* Mn(CO)5Cl(cr), molecular crystal, space group Pnma, 4 formula units per primitive cell: rev-vdW-DF2 (remark: this method missed its lab check on differences between like compounds; melting and decomposition are ignored; this method overstates metal-organics' vapor pressures, on average over tenfold; this functional's sublimation energies depend on the pseudopotentials) common logarithm of the equilibrium vapor pressure in Pa at -25 °C -0.6, common logarithm of the equilibrium vapor pressure in Pa at 25 °C 2.1, common logarithm of the equilibrium vapor pressure in Pa at 75 °C 4.0, sublimation temperature at 1 Torr vapor pressure 299 K
* Mn2(CO)10(cr), molecular crystal, space group C2/c, 2 formula units per primitive cell: rev-vdW-DF2 (remark: this method missed its lab check on differences between like compounds; melting and decomposition are ignored; this method overstates metal-organics' vapor pressures, on average over tenfold; this functional's sublimation energies depend on the pseudopotentials) common logarithm of the equilibrium vapor pressure in Pa at -50 °C -1.9, common logarithm of the equilibrium vapor pressure in Pa at 0 °C 1.5, common logarithm of the equilibrium vapor pressure in Pa at 25 °C 2.8, common logarithm of the equilibrium vapor pressure in Pa at 50 °C 3.9, sublimation temperature at 1 Torr vapor pressure 284 K
* solid Zr(C8H13O3)4 (C8H13O3 has SMILES CC([O-])=CC(=O)OC(C)(C)C), molecular crystal, space group I41/a, 2 formula units per primitive cell: PBE0-D4//rev-vdW-DF2 (remark: the same calculation in rev-vdW-DF2 missed its lab check on differences between like compounds; melting and decomposition are ignored; this method overstates metal-organics' vapor pressures, on average over tenfold; a very soft mode may overstate the entropy and pressure) common logarithm of the equilibrium vapor pressure in Pa at 25 °C -6.4, common logarithm of the equilibrium vapor pressure in Pa at 200 °C 4.0, common logarithm of the equilibrium vapor pressure in Pa at 250 °C 5.7, common logarithm of the equilibrium vapor pressure in Pa at 300 °C 7.1, sublimation temperature at 1 Torr vapor pressure 428 K
* Nb2Cl10(cr), molecular crystal, space group C2/m, 3 formula units per primitive cell: r²SCAN+rVV10//rev-vdW-DF2 (remark: the same calculation in rev-vdW-DF2 missed its lab check on differences between like compounds; melting and decomposition are ignored) common logarithm of the equilibrium vapor pressure in Pa at 0 °C -1.2, common logarithm of the equilibrium vapor pressure in Pa at 25 °C 0.2, common logarithm of the equilibrium vapor pressure in Pa at 50 °C 1.3, common logarithm of the equilibrium vapor pressure in Pa at 100 °C 3.1, sublimation temperature at 1 Torr vapor pressure 344 K
* solid Zn2(C6H12NS2)4 (C6H12NS2 has SMILES CCN(C(=S)[S-])C(C)C), molecular crystal, space group P21/c, 2 formula units per primitive cell: r²SCAN-D4//rev-vdW-DF2 (remark: the same calculation in rev-vdW-DF2 missed its lab check on differences between like compounds; melting and decomposition are ignored; this method overstates metal-organics' vapor pressures, on average over tenfold) common logarithm of the equilibrium vapor pressure in Pa at 25 °C -6.8, common logarithm of the equilibrium vapor pressure in Pa at 175 °C 1.7, common logarithm of the equilibrium vapor pressure in Pa at 225 °C 3.4, common logarithm of the equilibrium vapor pressure in Pa at 275 °C 4.7, sublimation temperature at 1 Torr vapor pressure 460 K
* WSF4(cr), chain structure, space group Pca21, 8 formula units per primitive cell: PBE0-D4//rev-vdW-DF2 (remark: the same calculation in rev-vdW-DF2 missed its lab check on differences between like compounds; melting and decomposition are ignored) common logarithm of the equilibrium vapor pressure in Pa at -50 °C -2.8, common logarithm of the equilibrium vapor pressure in Pa at 0 °C 0.3, common logarithm of the equilibrium vapor pressure in Pa at 25 °C 1.5, common logarithm of the equilibrium vapor pressure in Pa at 50 °C 2.4, sublimation temperature at 1 Torr vapor pressure 315 K
* solid Ti(C7H7)(C5H4Me) (C7H7 has SMILES C1=CC=C[CH-]C=C1), molecular crystal, space group P21/c, 4 formula units per primitive cell, hypothetical packing copied from the Zr analogue: rev-vdW-DF2 (remark: this method missed its lab check on differences between like compounds; melting and decomposition are ignored; this method overstates metal-organics' vapor pressures, on average over tenfold; a very soft mode may overstate the entropy and pressure; this functional's sublimation energies depend on the pseudopotentials) common logarithm of the equilibrium vapor pressure in Pa at 25 °C -1.7, common logarithm of the equilibrium vapor pressure in Pa at 50 °C -0.4, common logarithm of the equilibrium vapor pressure in Pa at 100 °C 1.8, common logarithm of the equilibrium vapor pressure in Pa at 150 °C 3.4, sublimation temperature at 1 Torr vapor pressure 384 K
* solid Y(C5HMe4)3 (C5HMe4 has SMILES Cc1c(C)c(C)[cH-]c1C), molecular crystal, space group R-3, 2 formula units per primitive cell: PBE0-D4//rev-vdW-DF2 (remark: the same calculation in rev-vdW-DF2 missed its lab check on differences between like compounds; melting and decomposition are ignored; this method overstates metal-organics' vapor pressures, on average over tenfold) common logarithm of the equilibrium vapor pressure in Pa at 25 °C -3.4, common logarithm of the equilibrium vapor pressure in Pa at 200 °C 4.2, common logarithm of the equilibrium vapor pressure in Pa at 250 °C 5.4, common logarithm of the equilibrium vapor pressure in Pa at 300 °C 6.4, sublimation temperature at 1 Torr vapor pressure 408 K
* solid Cu2(C9H19N2O)2 (C9H19N2O has SMILES CCOC(=NC(C)C)[N-]C(C)C), molecular crystal, space group P21/c, 2 formula units per primitive cell: r²SCAN-D4//rev-vdW-DF2 (remark: the same calculation in rev-vdW-DF2 missed its lab check on differences between like compounds; melting and decomposition are ignored; this method overstates metal-organics' vapor pressures, on average over tenfold; a very soft mode may overstate the entropy and pressure) common logarithm of the equilibrium vapor pressure in Pa at 25 °C -3.3, common logarithm of the equilibrium vapor pressure in Pa at 100 °C 1.5, common logarithm of the equilibrium vapor pressure in Pa at 150 °C 3.7, common logarithm of the equilibrium vapor pressure in Pa at 200 °C 5.5, sublimation temperature at 1 Torr vapor pressure 386 K
* solid C6H16F4N2Si (SMILES C[N+]1(C)CC[N+](C)(C)[Si-2]1(F)(F)(F)F), molecular crystal, space group P21, 2 formula units per primitive cell: r²SCAN-D4//rev-vdW-DF2 (remark: the same calculation in rev-vdW-DF2 missed its lab check on differences between like compounds; melting and decomposition are ignored) common logarithm of the equilibrium vapor pressure in Pa at 25 °C -5.0, common logarithm of the equilibrium vapor pressure in Pa at 150 °C 1.0, common logarithm of the equilibrium vapor pressure in Pa at 200 °C 2.5, common logarithm of the equilibrium vapor pressure in Pa at 250 °C 3.7, sublimation temperature at 1 Torr vapor pressure 461 K
* solid C4H16B2N2 (SMILES C[N+]1(C)[BH2-][N+](C)(C)[BH2-]1), molecular crystal, space group P-1, 1 formula unit per primitive cell: rev-vdW-DF2 (remark: this method missed its lab check on differences between like compounds; melting and decomposition are ignored; this functional's sublimation energies depend on the pseudopotentials) common logarithm of the equilibrium vapor pressure in Pa at -25 °C 0.1, common logarithm of the equilibrium vapor pressure in Pa at 25 °C 2.5, common logarithm of the equilibrium vapor pressure in Pa at 75 °C 4.2, sublimation temperature at 1 Torr vapor pressure 289 K
* solid Cu2(C7H12N3)2 (C7H12N3 has SMILES C1CN=C2[N-]CCCN2C1), molecular crystal, space group P21/c, 2 formula units per primitive cell: r²SCAN-D4//rev-vdW-DF2 (remark: the same calculation in rev-vdW-DF2 missed its lab check on differences between like compounds; melting and decomposition are ignored; this method overstates metal-organics' vapor pressures, on average over tenfold; a very soft mode may overstate the entropy and pressure) common logarithm of the equilibrium vapor pressure in Pa at 25 °C -12.1, common logarithm of the equilibrium vapor pressure in Pa at 250 °C 0.5, common logarithm of the equilibrium vapor pressure in Pa at 300 °C 2.0, common logarithm of the equilibrium vapor pressure in Pa at 350 °C 3.2, sublimation temperature at 1 Torr vapor pressure 580 K
* solid Sc(iPr-guan)3, molecular crystal, space group P-1, 2 formula units per primitive cell: r²SCAN-D4//rev-vdW-DF2 (remark: the same calculation in rev-vdW-DF2 missed its lab check on differences between like compounds; melting and decomposition are ignored; this method overstates metal-organics' vapor pressures, on average over tenfold) common logarithm of the equilibrium vapor pressure in Pa at 25 °C -4.9, common logarithm of the equilibrium vapor pressure in Pa at 175 °C 2.6, common logarithm of the equilibrium vapor pressure in Pa at 225 °C 4.1, common logarithm of the equilibrium vapor pressure in Pa at 275 °C 5.3, sublimation temperature at 1 Torr vapor pressure 433 K
* Pd(acac)2 in the solid state, molecular crystal, space group P21/c, 2 formula units per primitive cell: rev-vdW-DF2 (remark: this method missed its lab check on differences between like compounds; melting and decomposition are ignored; this method overstates metal-organics' vapor pressures, on average over tenfold; this functional's sublimation energies depend on the pseudopotentials) common logarithm of the equilibrium vapor pressure in Pa at 25 °C -3.9, common logarithm of the equilibrium vapor pressure in Pa at 100 °C 0.4, common logarithm of the equilibrium vapor pressure in Pa at 150 °C 2.3, common logarithm of the equilibrium vapor pressure in Pa at 200 °C 3.8, sublimation temperature at 1 Torr vapor pressure 418 K
* solid Nb(C2H6Se)Cl5 (C2H6Se has SMILES C[Se]C), molecular crystal, space group Cmc21, 2 formula units per primitive cell: PBE0-D4//rev-vdW-DF2 (remark: the same calculation in rev-vdW-DF2 missed its lab check on differences between like compounds; melting and decomposition are ignored; this method overstates metal-organics' vapor pressures, on average over tenfold) common logarithm of the equilibrium vapor pressure in Pa at 25 °C 0.2, common logarithm of the equilibrium vapor pressure in Pa at 50 °C 1.3, common logarithm of the equilibrium vapor pressure in Pa at 100 °C 3.2, common logarithm of the equilibrium vapor pressure in Pa at 150 °C 4.6, sublimation temperature at 1 Torr vapor pressure 343 K
* solid Al2Br6, molecular crystal, space group P21/c, 2 formula units per primitive cell: r²SCAN-D4//rev-vdW-DF2 (remark: the same calculation in rev-vdW-DF2 missed its lab check on differences between like compounds; melting and decomposition are ignored; a very soft mode may overstate the entropy and pressure) common logarithm of the equilibrium vapor pressure in Pa at 25 °C 2.3, common logarithm of the equilibrium vapor pressure in Pa at 50 °C 3.3, common logarithm of the equilibrium vapor pressure in Pa at 100 °C 4.9, common logarithm of the equilibrium vapor pressure in Pa at 150 °C 6.1, sublimation temperature at 1 Torr vapor pressure 295 K